Computed values

formula	symmetry	case	method	remark	electronic DOS in a window of about ±0.2 eV centered on the Fermi energy [states/eV per atom]
TaMoSe4	Pmma	sheet, 4 layers	r2SCAN+D3(BJ)	-	0.529
(11-20) hexagonal CoNbRu surface	P63/mmc, no. 194	film 8.4 angstroms in thickness	PBEsol	-	0.796
(110) tetragonal Al4GaPt surface	I41/amd, no. 141	film 4.2 angstroms in thickness	HSE06	-	0.324
(10-11) rhombohedral Pd4W surface	R-3m, no. 166	film 9.5 angstroms in thickness	r2SCAN+SOC	-	1.172
(110) cubic AgCuInMg surface	F-43m, no. 216	film 4.6 angstroms in thickness	r2SCAN	doubtful	0.345
(0001) hexagonal Ag3Te surface	P63/mmc, no. 194	film 9.5 angstroms in thickness	mBEEF	-	0.233
orthorhombic B4Mo2Zr	Immm, no. 71	-	mBEEF	-	0.347
Sc2ZrN3	P-3m1	(10-10) surface, 13.8 Å film	r2SCAN	-	0.169